{"formula": "Cu₃NiTe₄", "sg": "P-43m", "case": "Bi-for-Te substitution (Bi(Te)), on 1 of 16 sublattice sites", "xc": "DFT (PBEsol)", "electronic DOS in a window of about ±0.4 eV centered on the Fermi energy [states/eV per atom]": 0.670}
{"formula": "ScHfCoZn", "sg": "P4mm", "case": "(110) surface, 4.5 Å film", "xc": "hybrid DFT (HSE06)", "remark": "doubtful: it includes the strain energy of another functional's geometry", "E_surf [J/m²]": 1.77}
{"formula": "V₂MoSe₆", "sg": "P-1", "case": "Ta-for-Mo substitution (Ta(Mo)), on 1 of 4 sublattice sites", "xc": "r2SCAN+D3(BJ)", "electronic DOS in a window of about ±0.4 eV centered on the Fermi energy [states/eV per atom]": 0.449}
{"formula": "TaRuRhGa", "sg": "I-4m2", "xc": "AM05", "electronic DOS in a window of about ±0.2 eV centered on the Fermi energy [states/eV per atom]": 0.287, "avg. Fermi velocity vF [10⁵ m/s]": 6.170}
{"formula": "Tl₄ZrTe₄", "sg": "C2/m", "case": "(110) surface, 4.0 Å slab", "xc": "DFT (r2SCAN)", "IP [eV]": 4.47}
{"formula": "VPd₅", "sg": "Cmmm", "case": "(010) surface, 22.8 Å slab", "xc": "r2SCAN+rVV10", "E_vac − EF [eV]": 4.83}
{"formula": "Ni₂CuGe₄", "sg": "R-3m", "xc": "DFT (r2SCAN)", "calculated Eg [eV]": 0.00}
{"formula": "Sn4TeS7", "case": "neutral S vacancy (site 3 of 3) in a sheet, 36-atom cell, from the pure elements", "xc": "r2SCAN+D3(BJ)", "remark": "doubtful: it includes the strain energy of another functional's geometry", "formation enthalpy [eV]": 2.79}
{"formula": "LuF3", "sg": "Pm-3m", "case": "neutral Li interstitial, 32-atom cell", "xc": "DD-r2SCANH", "calculated largest eigenvalue gap in the neighborhood of the Fermi level [eV]": 9.042, "calculated energy gap between occupied and unoccupied states [eV]": 3.000, "M_tot per cell [μB]": 1, "maximum site-projected spin moment [μB]": 0.032}
{"formula": "Sc₂V₃O₈", "sg": "C2/m", "xc": "SevenNet-0 (machine-learned potential)", "bulk modulus [GPa]": 155}
{"formula": "ordered AlP₀.₇₅As₀.₂₅", "sg": "I-42m", "case": "Ti-for-Al substitution (Ti(Al)), on 1 of 16 sublattice sites", "xc": "DSH", "remark": "doubtful: the run may have ended in a false, metastable or unconverged electronic or spin state", "calculated largest eigenvalue gap in the neighborhood of the Fermi level [eV]": 0.956, "calculated energy gap between occupied and unoccupied states [eV]": 0.000}
{"formula": "CoAgAl₂", "sg": "I-4m2", "case": "(100) surface, 7.3 Å slab", "xc": "hybrid DFT (HSE06)", "remark": "doubtful: it includes the strain energy of another functional's geometry", "E_surf [J/m²]": 1.52}
{"formula": "Ba₂AgIn₂", "sg": "C2/m", "case": "(010) surface, 7.8 Å slab", "xc": "DFT (r2SCAN)", "electronic DOS in a window of about ±0.2 eV centered on the Fermi energy [states/eV per atom]": 0.634}
{"formula": "TiNb₂Zn₆", "sg": "P6/mmm", "case": "(10-10) surface, 12.6 Å slab", "xc": "TM", "electronic DOS in a window of about ±0.2 eV centered on the Fermi energy [states/eV per atom]": 0.756}
{"formula": "TiAl", "sg": "I4₁/amd", "xc": "DFT (r2SCAN)", "electronic DOS in a window of about ±0.2 eV centered on the Fermi energy [states/eV per atom]": 0.504, "avg. Fermi velocity vF [10⁵ m/s]": 3.008}
{"formula": "Ti₄CuAl₅", "sg": "P3m1", "case": "neutral missing Ti atom (V(Ti)) (site 4 of 4), cell size N_atoms = 40", "xc": "DFT (r2SCAN)", "mean radial shift ⟨Δr⟩ of the defect's first neighbours (negative if inward) [Å]": -0.029, "max. displacement of host atoms [Å]": 0.493}
{"formula": "spinel Ni₂GeO₄", "case": "Cl-for-O substitution (Cl(O)), on 1 of 32 sublattice sites", "xc": "DFT (r2SCAN)", "lattice parameter a [Å]": 8.280, "average distance from the impurity site to its closest neighbour [Å]": 2.283, "ΔV_atom/V_atom [%]": 2.119}
{"formula": "Ru4Ir", "sg": "R-3m", "case": "(10-11) surface, 9.2 Å film", "xc": "DFT (r2SCAN)", "E_surf [J/m²]": 3.18}
{"formula": "Bi2SO6", "sg": "C2/c", "xc": "hybrid DFT (HSE06)", "calculated min. direct gap [eV]": 4.473}
{"formula": "Hf5Ru4Zn", "sg": "P4/mmm", "case": "(101) surface, 12.6 Å film", "xc": "DFT (r2SCAN)", "remark": "doubtful", "electronic DOS in a window of about ±0.2 eV centered on the Fermi energy [states/eV per atom]": 0.480}
{"formula": "Zr3GeO8", "sg": "I-42m", "case": "Mg substituting for Ge, 1 in 4", "xc": "DFT (r2SCAN)", "lattice parameter a [Å]": 5.052, "lattice constant c [Å]": 10.39, "⟨d⟩ from the doped site to its 4 NNs [Å]": 1.976, "ΔV_atom/V_atom [%]": 0.507}
{"formula": "MgTiIrPt", "sg": "I-4m2", "case": "(100) surface, 6.2 Å film", "xc": "DFT (r2SCAN)", "E_surf [J/m²]": 2.08}
{"formula": "ScAu₂Zn", "sg": "Fm-3m", "case": "(110) surface, 9.2 Å slab", "xc": "hybrid DFT (HSE06)", "E_vac − EF [eV]": 3.98}
{"formula": "UPt₃", "sg": "P6₃/mmc", "case": "(0001) surface, 7.4 Å slab", "xc": "DFT (LDA)", "E_surf [J/m²]": 1.62}